Compound  Space group  Theory  Plasma frequency [eV]  rms electron group velocity at EF [×10⁵ m/s]  ρλ [×10⁻¹⁶ Ω m²]  Lowest plasma frequency ωp [eV]  max. plasma freq. [eV]  ρ × λ (best axis) [×10⁻¹⁶ Ω m²]
orthorhombic Fe5Mn  Amm2, No. 38  r²SCAN  6.22  5.08  8.61  5.91  6.59  7.89
orthorhombic B2Ni2Zr  Cmc21, No. 36  r²SCAN  3.47  2.84  12.6  3.20  3.76  11.2
orthorhombic AlLa2Rh  Amm2, No. 38  r²SCAN  3.22  3.51  18.5  2.99  3.38  17.4
trigonal Cu2O9RuSr3  P-3m1, No. 164  r2SCAN+U  1.11  1.18  50.2  0.31  1.34  34.6
monoclinic AlCu8Ga2  C2/m, No. 12  r²SCAN  7.64  10.1  8.99  7.16  8.07  8.40
orthorhombic IrPt2Zn8  Immm, No. 71  r²SCAN  5.39  7.31  13.3  3.69  6.45  10.5
TaPd6Ga  P4/mmm  r²SCAN  2.48  5.06  43.8  2.39  2.53  43.0
triclinic Ir3Ti4  P-1, No. 2  r²SCAN  2.58  2.65  22.1  2.40  2.81  19.5
hexagonal BiPd  P63/mmc, No. 194  r²SCAN  7.13  10.4  10.5  6.79  7.30  9.91
orthorhombic CrPd2Se2  Ibam, No. 72  r²SCAN  1.52  2.33  54.1  1.41  1.59  48.8
tetragonal B2Ru5SiV2  P4/mbm, No. 127  r²SCAN  2.94  3.51  22.2  1.84  4.38  10.1
rhombohedral InSb2Se  R3m, No. 160  r2SCAN+rVV10  3.88  6.35  22.2  3.64  3.99  21.4